Computed values

- Al/Ni-terminated NiAl(110) with adsorbed Al(CH2CHCH2)(CH3): optB88-vdW//rev-vdW-DF2 (remark: the same calculation in rev-vdW-DF2 missed its lab check) formation energy E_f with respect to solid aluminum and gaseous CH4 and H2 2.40 eV
- wurtzite GaN with Mg on 12.5% of the cation sites and Ge on 12.5% of the cation sites, stress-free, one quasi-random Ga36Mg6Ge6N48 cell: HSE06 hybrid DFT (remark: not checked against measurements) lattice constant a 3.199 Å, unit-cell parameter c 5.184 Å
- a-InGaZnO4 (6.9 OH/nm²), C atom (bonded to H, O and 2 C) of intact adsorbed iPrOH, adsorbate coverage of 0.86 per nm²: r2SCAN+rVV10 (remark: one small patch, and a learned potential made the glass; the surface is metastable, as it has a lower form) C–H bond length 1.10 Å, C–O bond length 1.45 Å, C-C bond length (min) 1.51 Å, longest C–C bond length 1.52 Å, z − z(top heavy atom of the adsorbate-free surface) 0.5 Å
- Si2N2O (space group Cmc21), Mn migration by the interstitial mechanism, path: the lowest for long-range travel along one line, charge +2: HSE06 hybrid DFT (remark: the supercell may bias an open shell's anisotropy; not checked against measurements) lowest principal value of the migration dipole tensor, P_saddle − ⟨P_ground⟩ with the ground state averaged over its orientations (positive when it dilates the lattice) 1.8 eV, middle eigenvalue of ΔP = P_saddle − ⟨P_ground state⟩, with ⟨ ⟩ the average over orientations (positive for lattice expansion) 5.7 eV, largest eigenvalue of ΔP_ij = P_ij(saddle) − ⟨P_ij(ground state)⟩ averaged over orientations (positive for lattice expansion) 12.9 eV
- alpha-arsenic(III) selenide, Sb atom occupying a Se lattice site, Wyckoff position 4e, coordinated by 2 As at 2.45 Å on average: r2SCAN+rVV10 number of unpaired spins in charge state +3 0.0, number of unpaired spins in charge state +1 0.0, number of unpaired spins in charge state 0 1, number of unpaired spins in charge state -1 0.0, local magnetic moment on the Sb atom in charge state 0, within its PAW sphere 0.28 μ_B
- a-InGaZnO (In:Ga:Zn = 1:2:1), O atom (bonded to 1 In, 1 Ga and 2 Zn; 3.41 Å from the defect) at an O vacancy holding two H (charge +2; as one H on metal and a hydroxyl; the missing O was bonded to 1 In, 2 Ga and 1 Zn; nearest metals Zn at 1.8 Å, In at 2.0 Å, Ga at 2.4 Å, Ga at 2.8 Å and Ga at 3.2 Å): HSE06 on r2SCAN geometries (remark: such values missed their lab check; a learned potential made the glass; includes a lasting rearrangement of the glass) oxygen-17 quadrupolar coupling C_Q 3.56 MHz
- (110)-oriented W with a (2×1) superstructure of O in threefold hollows (one O per two surface W atoms), reaction BuSH → SBu* + H* (by S-H scission, on the surface's metal atoms; BuSH = butanethiol), cell footprint 1.13 nm²: r2SCAN+rVV10 (remark: this method missed its lab check on barriers) transition-state energy relative to the adsorbed state 0.33 eV, transition-state energy relative to the separated reactants -1.06 eV
- elementary step CHCHCHC* + * → CHCHC* + CH* on Si-terminated Mo3Si(110): harmonic transition-state theory on rev-vdW-DF2 (remark: this method missed its lab check on barriers) log10 of the forward rate constant in s⁻¹ at 200 °C -1.1, log10 of the forward rate constant in s⁻¹ at 300 °C 1.3, log10 of the forward rate constant in s⁻¹ at 400 °C 3.1, log10 of the backward rate constant in site⁻¹ s⁻¹ at 300 °C and unit coverages 1.6